Computed values

splitting of adsorbed H2 into 2 adsorbed hydrogen atoms on the molybdenum (110) surface bearing 1.7 acetylacetonate groups per square nanometer, 1.75 nm² cell, acac: acetylacetonate by rev-vdW-DF2 (remark: the search may have missed a lower arrangement of the layer) -> H···H distance in the TS, breaking bond 1.03 angstrom, transition-state imaginary-mode wavenumber with immobile slab atoms, sign dropped 661 1/cm, net Bader charge of the adsorbate at the transition state -0.32 e, zero-point energy correction to the forward activation energy -0.10 eV